First-principles data

At the LAK on r2SCAN geometries level, a Zn atom (bonded to 4 O; 3.87 Å from the defect) (the higher in coupling of 2 such) at interstitial H (charge +1; as a hydroxyl; nearest metals Zn at 2.4 Å, Zn at 2.4 Å, Zn at 2.6 Å, Zn at 2.6 Å and In at 2.7 Å) in a-InZnO (In:Zn = 1:5) (remark: such values missed their lab check; a learned potential made the glass) shows a ⁶⁷Zn quadrupole coupling constant (C_Q) of 27.6 MHz.

According to LAK on r2SCAN geometries, a Zn atom (bonded to 4 O; 2.33 Å from the defect) at an O vacancy (charge +2; the missing O was bonded to 1 Ga and 3 Zn; nearest metals Zn at 2.3 Å, Zn at 2.4 Å, Zn at 2.7 Å, Ga at 3.0 Å and Ga at 3.5 Å) in a-GaZnO (Ga:Zn = 1:2) (remark: such values missed their lab check; a learned potential made the glass) has a ⁶⁷Zn quadrupole coupling constant (C_Q) of -25.3 MHz.

According to DFT (r2SCAN), a Zn atom (bonded to 4 O at 1.91 to 2.02 Å) in a-GaZnO (Ga:Zn = 1:5) (non-defective cell, melt-quench realization 3) (remark: such values missed their lab check; a learned potential made the glass) has a ⁶⁷Zn quadrupole coupling constant (C_Q) of 13.4 MHz and a quadrupolar asymmetry parameter ηQ of 0.53.

According to DFT (r2SCAN), a Zn atom (bonded to 4 O; 2.83 Å from the defect) at interstitial H (charge -1; as a hydroxyl; nearest metals Zn at 2.5 Å, Zn at 2.7 Å, In at 2.8 Å, Zn at 2.8 Å and In at 3.1 Å) in amorphous In-Zn oxide (In:Zn = 1:2) (remark: such values missed their lab check; a learned potential made the glass; it may ionize in a larger cell; metals trap two of the electrons, and in HSE06 such forms are almost never as stable as charge +1; includes a lasting rearrangement of the glass) has a ⁶⁷Zn quadrupole coupling constant (C_Q) of -24.8 MHz and a quadrupolar asymmetry parameter ηQ of 0.76.

At the HSE06 on r2SCAN geometries level, a Zn atom (bonded to 5 O at 1.96 to 2.28 Å) in amorphous mixed oxide of indium, gallium and zinc in the atomic proportions 1:3:6 (non-defective cell, melt-quench realization 6) (remark: such values missed their lab check; a learned potential made the glass; the sign means little, as η is near 1) shows a ⁶⁷Zn quadrupole coupling constant (C_Q) of 16.0 MHz.

At the HSE06 on r2SCAN geometries level, a Zn atom (bonded to 4 O at 1.92 to 2.00 Å) (the higher in coupling of 2 such) in a-InZnO (In:Zn = 1:3) (non-defective cell, melt-quench realization 7) (remark: such values missed their lab check; a learned potential made the glass) shows a ⁶⁷Zn quadrupole coupling constant (C_Q) of 17.3 MHz.

According to HSE06 on r2SCAN geometries, a Zn atom (bonded to 3 O; to 4 O without the defect; 2.73 Å from the defect) at interstitial H (charge -1; as a hydroxyl; nearest metals Zn at 2.5 Å, In at 2.7 Å, Zn at 2.7 Å, Zn at 2.8 Å and In at 3.1 Å) in amorphous mixed oxide of indium, gallium and zinc in the atomic proportions 2:1:3 (remark: such values missed their lab check; a learned potential made the glass; metals trap two of the electrons, and in HSE06 such forms are almost never as stable as charge +1; includes a lasting rearrangement of the glass) has a ⁶⁷Zn quadrupole coupling constant (C_Q) of 51.0 MHz.

At the LAK on r2SCAN geometries level, a Zn atom (bonded to 4 O; 2.89 Å from the defect) at an O vacancy (charge 0; the missing O was bonded to 1 Ga and 2 Zn; nearest metals Ga at 1.5 Å, Zn at 1.6 Å, Zn at 1.8 Å, Zn at 2.9 Å and Zn at 3.8 Å) in amorphous Ga-Zn oxide (Ga:Zn = 1:1) (remark: such values missed their lab check; a learned potential made the glass) shows a ⁶⁷Zn quadrupole coupling constant (C_Q) of 27.5 MHz.